Computed values

HSE06@PBE predicts that the (010) face of GaIn2P2As (#44) (t_film = 12.3 Å) has an ionization energy of 5.34 eV.

HSE06@PBE gives a 2D form of Sn3SiS8 an ionization energy of 7.13 eV.

As measured, AlAs (F-43m) has an ionisation energy of 6 eV. HSEsol gives the (110) face of zinc blende AlAs (t_film = 6.0 Å) an ionization energy of 5.86 eV.

Experimentally, GaAs (F-43m) has an ionisation energy of 5.5 eV (photoemission threshold). LDA gives the (10-10) face of 2H-GaAs (t_film = 10.6 Å) an ionization energy of 5.13 eV.

LDA gives the (11-20) face of GaCaGeH (#156) (t_film = 4.2 Å) an ionization energy of 4.15 eV.

HSE06 predicts that a 2D form of SiSSe (remark: doubtful) has an ionization energy of 6.53 eV.

PBE predicts that a sheet of BiSbSeTe2 (remark: doubtful) has an ionization energy of 5.17 eV.

Experimentally, CdSe (wurtzite, P63mc) has an ionisation energy of 6.62 eV ((110) face, photothreshold). r2SCAN gives the (110) face of cubic CdSe (#216) (t_film = 8.7 Å) an ionization energy of 6.00 eV.

optB86b-vdW predicts that a sheet of ZrSnS4 (P2/m) (1 layer) has an ionization energy of 6.65 eV.

revPBE gives the (110) face of ZnMgO2 (#123) (t_film = 4.2 Å) an ionization energy of 4.45 eV.

PBEsol+D3(BJ) gives the (11-20) face of HgZnTe2 (#160) (t_film = 9.0 Å) an ionization energy of 5.14 eV.

PBEsol gives the (110) face of NiCs2F6 (#225) (t_film = 6.2 Å) an ionization energy of 7.34 eV.

PBE+D3(BJ) gives a 2D form of PtSTe (#156) (1 ML) (remark: doubtful) an ionization energy of 4.77 eV.

PBE predicts that the (11-20) surface of In2AlP3 (P3m1) (8.1 Å film) has an ionization energy of 5.42 eV.

LDA gives a (0001) thin film of In2O3 (thickness ≈ 10 Å, Y substituted for the outermost In) an ionization energy of 4.16 eV.

PBEsol predicts that the (100) surface of HfO2 (P42/nmc) (7.1 Å film) has an ionization energy of 5.82 eV.

HSE06 predicts that a neutral W-on-Se antisite (WSe) in a sheet of WSe2 (supercell of 36 atoms) (remark: doubtful) has an ionization energy of 4.81 eV.

PBE gives the (100) surface of GeSi5 (Imm2) (3.9 Å film, hydrogen-capped) an ionization energy of 5.05 eV.

RPBE gives the (110) face of Ge2N2O (#36) (t_film = 19.7 Å) an ionization energy of 6.46 eV.

When CdS (P63mc) is measured, the ionisation energy is 7.21 eV. revPBE predicts that the (10-10) face of wurtzite CdS (#186) (t_film = 3.6 Å) has an ionization energy of 5.67 eV.

PBE+D3(BJ) gives a 2D form of SnGeSe4 (#10) (4 layers thick) an ionization energy of 5.68 eV.

PBEsol gives the (11-20) face of AlInN2 (#156) (t_film = 6.6 Å) an ionization energy of 5.40 eV.

PBEsol gives the (010) face of CdMg4O5 (#71) (t_film = 4.4 Å) an ionization energy of 5.16 eV.

r2SCAN predicts that the (010) face of Ta2O5 (#59) (t_film = 19.5 Å) has an ionization energy of 5.86 eV.